Simulation summary

gas-phase reaction SiH4 + NH3 → SiH3(NH2) + H2 | ωB97M(2)//PBE0-D3(BJ) | molar enthalpy of reaction, Δ_rH_m, at 298 K -29.1 kJ/mol
the gas-phase reaction AsH2(OtBu) → AsH2(OH) + Me2C=CH2 | ωB97M(2)//PBE0-D3(BJ) (remark: not checked against measurements) | molar enthalpy of reaction, Δ_rH_m, at 298 K 66.5 kJ/mol
bimolecular gas-phase insertion step SiH2 + SiH3N(CH3)2 → CH3N(CH3)SiH2SiH3 | r2SCAN-D4//ωB97X-D3(BJ) | H(products) − H(reactants) at 298 K -246.9 kJ/mol
gas-phase reaction SiH3OCH(CH2N(CH3)2)(CH3) → Hdmap + SiH2, Hdmap: 1-dimethylamino-2-propanol | ωB97M(2)//PBE0-D3(BJ) (remark: not checked against measurements) | 298 K enthalpy of reaction 314.2 kJ/mol